Computed values

## FeNi5 (P4/mmm), +1% equibiaxial strain in (001)
HSEsol results
DOS near EF (about ±0.2 eV): 0.432 states/eV per atom
spin polarization around the Fermi energy: -51.19 %
largest local magnetic moment (spin contribution): 3.164 μB